Simulation summary

NaAlAsI (110) (space group Fmmm, No. 69) (11.7 Å thick film) was studied in PBE, where its VBM depth below vacuum equals 4.30 eV.